First-principles data

crystal	symmetry	system	measured	method	remark	result
fcc copper	-	-	shear modulus 46 GPa (99.90% pure), Young's modulus 117 GPa (fcc), C11 168.4 GPa (fcc), C12 121 GPa (single crystal, 300 K)	LDA	-	density of states within about 0.2 eV of the Fermi level 0.288 states/eV per atom; mean Fermi velocity 11.17 10⁵ m/s; shear modulus (Hill average) 63.11 GPa; Young's modulus (Hill average) 170.2 GPa; elastic constant C11 230.1 GPa; elastic constant C12 165.3 GPa
Ni2AsSb	P-6m2	at 8 GPa	-	PBEsol+SOC	-	density of states within about 0.2 eV of the Fermi level 0.464 states/eV per atom; mean Fermi velocity 6.052 10⁵ m/s
CoRh	P$\bar{6}$m2	(0001) in-plane biaxial strain of +1%	-	LDA	-	density of states within about 0.2 eV of the Fermi level 1.612 states/eV per atom; mean Fermi velocity 2.815 10⁵ m/s; spin polarisation near the Fermi level 20.56 %; largest spin moment on one atom 1.493 μB
MgLa2Ni2	P4/mbm	+2% biaxial strain in the (001) plane, other dimensions held	-	PBEsol	doubtful	density of states within about 0.2 eV of the Fermi level 0.815 states/eV per atom; energy relative to the unstrained cell 6.914 meV/atom
Ni$_{2}$PtSi$_{4}$Ta	Pm	-	-	PBEsol	-	density of states within about 0.2 eV of the Fermi level 0.390 states/eV per atom
Cu$_{3}$Ti$_{2}$W	P3m1	under 15 GPa	-	r2SCAN	-	density of states within about 0.2 eV of the Fermi level 0.930 states/eV per atom
Cu$_{2}$O$_{3}$Zn	Immm	-	-	PBEsol	-	density of states within about 0.2 eV of the Fermi level 0.597 states/eV per atom
Se$_{6}$TaTi$_{2}$	C2/m	-	-	LDA	-	density of states within about 0.2 eV of the Fermi level 0.471 states/eV per atom
Ga2NP	P-6m2	-	-	r2SCAN	doubtful	density of states within about 0.2 eV of the Fermi level 0.035 states/eV per atom
CsCl-type AgZn	-	-	-	PW91	-	density of states within about 0.2 eV of the Fermi level 0.244 states/eV per atom; mean Fermi velocity 14.14 10⁵ m/s
B2 ScAl	Pm-3m	-2.4% biaxial strain in the (001) plane	-	PBEsol	-	density of states within about 0.2 eV of the Fermi level 0.415 states/eV per atom; mean Fermi velocity 4.324 10⁵ m/s; energy relative to the unstrained cell 4.050 meV/atom; mean in-plane stress, positive in tension -1.141 GPa
TaSiGe2	P-4m2	-	-	PBEsol	-	density of states within about 0.2 eV of the Fermi level 0.751 states/eV per atom; mean Fermi velocity 3.400 10⁵ m/s